Computed values

We ran DFT-r2SCAN on vanadium diffusing interstitially in Ta4N5 in I4/m and found that its QTAIM charge of V in the ground-state configuration is 1.45 e, its m_V, lowest-energy state is 1.73 μ_B, its ΔV_rel (ground state) is 4.1 Å3 and its shortest V–N interatomic distance in the most stable configuration is 2.16 Å.
We ran DFT-r2SCAN on V migration by the interstitial mechanism in Nb2N in P-31m and found that its QTAIM charge of V in the ground-state configuration is -0.25 e, its m_V, lowest-energy state is 0 μ_B, its ΔV_rel (ground state) is 16.8 Å3, its shortest V–N interatomic distance in the most stable configuration is 2.18 Å and its shortest V–Nb interatomic distance in the most stable configuration is 2.39 Å.